Calculations on brittle cleavage parallel to the (110) crystallographic plane of cobalt monosilicide (P2₁3, #198) (B20 structure) with DFT (r2SCAN) (remark: this method missed its lab check; r2SCAN probably overstates the clean faces' magnetism; leaves out plastic flow and lattice trapping) yield a minimum Griffith mode-I fracture toughness over crack-front directions of 1.23 MPa m^0.5 and a maximum Griffith mode-I fracture toughness over crack-front directions of 1.24 MPa m^0.5.
With DFT (r2SCAN), we obtain for brittle cleavage parallel to the (011̄1) crystallographic plane of aluminum oxide (R3̄c, #167) (corundum-type structure) (remark: this method missed its lab check; may depend on the slab's thickness; leaves out plastic flow and lattice trapping) a minimum Griffith mode-I fracture toughness over crack-front directions of 1.41 MPa m^0.5 and a maximum Griffith mode-I fracture toughness over crack-front directions of 1.42 MPa m^0.5.
Calculations on brittle cleavage parallel to the (101) crystallographic plane of titanium aluminide (P4/mmm, #123) (L10 structure) with DFT (r2SCAN) (remark: this method missed its lab check; r2SCAN probably overstates the clean faces' magnetism; leaves out plastic flow and lattice trapping) yield a minimum Griffith mode-I fracture toughness over crack-front directions of 0.91 MPa m^0.5 and a maximum Griffith mode-I fracture toughness over crack-front directions of 0.98 MPa m^0.5.
With DFT (r2SCAN), we obtain for brittle cleavage parallel to the (001) crystallographic plane of SnCu₃ (Pmmn, #59) (D0a structure, axes b < c < a) (remark: this method missed its lab check; leaves out plastic flow and lattice trapping) a minimum Griffith mode-I fracture toughness over crack-front directions of 0.439 MPa m^0.5 and a maximum Griffith mode-I fracture toughness over crack-front directions of 0.471 MPa m^0.5.
Calculations on brittle cleavage parallel to the (001) crystallographic plane of tantalum phosphide (I4₁md, #109) (NbAs-type structure) with DFT (r2SCAN) (remark: this method missed its lab check; r2SCAN probably overstates the clean faces' magnetism; the clean faces are a reconstruction, which may need heat to form; leaves out plastic flow and lattice trapping) yield a minimum Griffith mode-I fracture toughness over crack-front directions of 1.02 MPa m^0.5 and a maximum Griffith mode-I fracture toughness over crack-front directions of 1.03 MPa m^0.5.